Calculated properties

Calculations on ordered Ta0.5Nb0.5Al3 (space group C2/m) with LDA (VWN) yield a density of states within about 0.4 eV of the Fermi level of 0.166 states/eV per atom.
Calculations on a two-dimensional (2D) nanosheet of 2H-VS2 (1-layer) with PBE+D3(BJ) yield a cleavage energy of 0.55 J/m².
Calculations on monoclinic Cr5Te8 with DFT-PBEsol yield a density of states within about 0.4 eV of the Fermi level of 0.419 states/eV per atom, a spin polarisation near the Fermi level of 61.16 % and a largest spin moment on one atom of 2.901 μB.
With SevenNet-l3i5+D3(BJ) (machine-learned potential), we obtain for a two-dimensional (2D) nanosheet of GaTeCl (space group Pnnm) (3-layer-thick film) a cleavage energy of 0.23 J/m².